{"compound": "AgAsO₂", "space_group": "C2, no. 5", "method": "DFT (r2SCAN)", "remark": "without LO-TO splitting", "maximum zone-center phonon frequency (no LO-TO splitting) [1/cm]": 775}
{"compound": "CoSn2O5", "space_group": "Cmcm", "method": "r²SCAN+U", "remark": "without LO-TO splitting", "maximum zone-center phonon frequency (no LO-TO splitting) [1/cm]": 743}
{"compound": "Ho₂HfS₅", "space_group": "Pnma, no. 62", "method": "DFT (r2SCAN)", "remark": "without LO-TO splitting", "maximum zone-center phonon frequency (no LO-TO splitting) [1/cm]": 370}
{"compound": "Ba₄O₃", "space_group": "P4̄3m, no. 215", "method": "r²SCAN+rVV10", "remark": "without LO-TO splitting", "maximum zone-center phonon frequency (no LO-TO splitting) [1/cm]": 335}